Formula; Case; Method; Remark; Core-level Ga 2p binding-energy shift (relative to its element's mean in the defect-free film) [eV]
a-In–Ga–Zn–O with cation ratio In:Ga:Zn = 1:4:1; "Ga atom (neighbours O at 1.87, 1.88 and 1.90 Å; H at 1.55 Å; nearest metal Zn at 2.83 Å; 1.55 Å from the defect) at an O vacancy holding two H (charge 0; as two H on metals; the missing O was bonded to 3 Ga; nearest metals Ga at 2.1 Å, Ga at 2.3 Å, Ga at 2.9 Å, Zn at 3.0 Å and Ga at 3.2 Å)"; LAK ΔSCF on r2SCAN geometries; "not checked against measurements; a learned potential made the glass; includes a lasting rearrangement of the glass"; -0.13
amorphous Ga-Zn-O with Ga:Zn = 1:1; "Ga atom (neighbours O at 1.82, 1.82 and 1.87 Å; H at 1.66 Å; nearest metal Ga at 3.05 Å; 1.66 Å from the defect) at an O vacancy holding one H (charge +1; as H on metal; the missing O was bonded to 2 Ga and 1 Zn; nearest metals Ga at 1.8 Å, Zn at 2.0 Å, Ga at 2.8 Å, Ga at 3.5 Å and Ga at 3.6 Å)"; LAK ΔSCF on r2SCAN geometries; "not checked against measurements; a learned potential made the glass; without the cell's charged background, about 0.2 eV higher per unit of positive charge"; 0.40
amorphous In-Ga-O with In:Ga = 1:1; "Ga atom (neighbours O at 1.81, 1.88 and 1.97 Å; H at 1.56 Å; nearest metal Ga at 2.77 Å; 1.56 Å from the defect) at an O vacancy holding one H (charge -1; as H on metal; the missing O was bonded to 1 In and 2 Ga; nearest metals Ga at 2.0 Å, Ga at 2.2 Å, In at 2.3 Å, In at 2.8 Å and In at 3.5 Å)"; r2SCAN ΔSCF; "not checked against measurements; a learned potential made the glass; metals trap two of the electrons, and in HSE06 such forms are almost never as stable as charge +1; includes a lasting rearrangement of the glass; without the cell's charged background, about 0.2 eV higher per unit of positive charge"; 0.41
amorphous Ga-Zn-O with Ga:Zn = 1:2; "Ga atom (with a share of the trapped electrons; neighbours O at 1.88, 1.88 and 1.96 Å; nearest metal Zn at 2.37 Å; 1.71 Å from the defect) at an O vacancy (charge 0; the missing O was bonded to 1 Ga and 3 Zn; nearest metals Zn at 1.4 Å, Ga at 1.7 Å, Zn at 2.5 Å, Zn at 2.7 Å and Zn at 2.8 Å)"; LAK ΔSCF on r2SCAN geometries; "not checked against measurements; a learned potential made the glass"; -0.60